DFT results

HSE06-D3//r2SCAN+rVV10 gives SiH3(NiPr2) on an a-SiO2 surface with an OH density of 4.1 nm⁻² (intact molecule, surface coverage 0.69 nm^-2) (remark: the same calculation in r2SCAN+rVV10 missed its lab check; one small patch, and a learned potential made the glass; the surface is metastable, as it has a lower form; at best metastable, as a reacted form is lower in r2SCAN+rVV10) an E_ads (negative for stable adsorption) of -0.91 eV.